Simulation summary

[HSE06 ΔSCF on r2SCAN geometries] InGaZnO4 (amorphous, low density, 5.24 g/cm³), In atom (neighbours O at 2.15, 2.21, 2.25, 2.30 and 2.48 Å; H at 1.76 Å; nearest metal Zn at 2.91 Å; 1.76 Å from the defect) at an O vacancy holding two H (charge 0; as two H on metals; the missing O was bonded to 2 Ga and 1 Zn; nearest metals Ga at 1.7 Å, Ga at 1.9 Å, Zn at 3.4 Å, In at 3.9 Å and Ga at 4.1 Å) (remark: not checked against measurements; a learned potential made the glass): EB(In 3d) − ⟨EB(In 3d, defect-free film)⟩ = -0.10 eV
[r2SCAN ΔSCF] amorphous InZnO_x (In/Zn = 5/1), In atom (neighbours O at 2.00, 2.06, 2.10, 2.18 and 2.33 Å; nearest metal In at 3.24 Å; 2.87 Å from the defect) at interstitial H (charge +1; as a hydroxyl; nearest metals In at 2.5 Å, In at 2.6 Å, In at 2.7 Å, In at 2.9 Å and In at 3.0 Å) (remark: not checked against measurements; a learned potential made the glass; without the cell's charged background, about 0.2 eV higher per unit of positive charge): EB(In 3d) − ⟨EB(In 3d, defect-free film)⟩ = 0.17 eV
[r2SCAN ΔSCF] amorphous InGaZnO_x (In/Ga/Zn molar ratio 5/1/3), In atom (neighbours O at 2.10, 2.12, 2.13, 2.13 and 2.17 Å; nearest metal Zn at 2.94 Å; 2.32 Å from the defect) at an O vacancy (charge +2; the missing O was bonded to 2 In, 1 Ga and 1 Zn; nearest metals In at 2.3 Å, In at 2.3 Å, Zn at 2.5 Å, Ga at 2.9 Å and In at 3.3 Å) (remark: not checked against measurements; a learned potential made the glass; the structure isn't a minimum in HSE06; includes a lasting rearrangement of the glass; without the cell's charged background, about 0.2 eV higher per unit of positive charge): EB(In 3d) − ⟨EB(In 3d, defect-free film)⟩ = 0.30 eV
[r2SCAN ΔSCF] bixbyite In2O3 (Ia-3), Sc on In's site, charge 0, on the In site with 6 O at 2.13 to 2.23 Å, atom: In with 6 O at 2.13 to 2.24 Å, 3.4 Å from the defect (remark: such values missed their lab check, which had only other elements): indium 3d core-electron binding energy minus its value at the same site in the defect-free lattice = -0.02 eV, In 3d core-level binding energy shift relative to the average over In sites in the perfect crystal = -0.01 eV, initial-state contribution to the In 3d core-level shift relative to the same site in the perfect crystal = -0.02 eV, screening contribution to the In 3d binding-energy shift with respect to the corresponding site in the pristine crystal = 0.00 eV